{"compound": "RuCoSi2", "space_group": "P21", "system": "(001) surface, 9.1 Å film", "method": "GGA-PBE", "work function φ [eV]": 4.61}
{"compound": "NiCuAl", "space_group": "Cm", "system": "(010) surface, 6.8 Å film", "method": "GGA-PBE", "work function φ [eV]": 4.39}
{"compound": "beta-MoB₂", "system": "(112̄0) surface plane, 4.5 Å film", "method": "GGA-PBEsol", "work function φ [eV]": 4.87}
{"compound": "CrWB₂", "space_group": "No. 38", "system": "(010) surface plane, 7.6 Å film", "method": "LDA", "remark": "doubtful", "work function φ [eV]": 5.00}
{"compound": "AgCuIn₆", "space_group": "No. 12", "system": "(110) surface plane, 11.7 Å film", "method": "r²SCAN", "work function φ [eV]": 4.09}
{"compound": "ZrWTe₈", "space_group": "No. 89", "system": "(100) surface plane, 19.4 Å film", "method": "revPBE", "work function φ [eV]": 4.55}
{"compound": "ordered TaAs₀.₅P₀.₅", "system": "(112̄0) thin film, about 10 Å thick, with Si for the outermost As", "method": "vdW-DF-cx", "work function φ [eV]": 4.19}
{"compound": "VSe₂", "system": "Nb incorporated on the vanadium sublattice in a sheet, under +1.5% of biaxial strain in its plane, 8.33% Nb", "method": "GGA-PBEsol", "remark": "not the ground state", "work function φ [eV]": 5.03}